Calculated properties

Calculations on B on C's site next to B on Si's site in 4H-SiC in P63mc (4H polytype, charge -1, spin 1/2, on the hexagonal site of Si and the quasi-cubic site of C, about Cs symmetry, nucleus: C with 4 Si at 1.88 to 1.91 Å, 3.14 Å from the atom with the most spin, mean of 2 alike) with r2SCAN on HSE06 geometries (remark: in a test radical the isotropic part was over 25% off the all-electron value) yield a carbon-13 contact hyperfine coupling of 12.5 MHz and an axial component b of the carbon-13 hyperfine tensor (A∥ = a + 2b) of 3.98 MHz.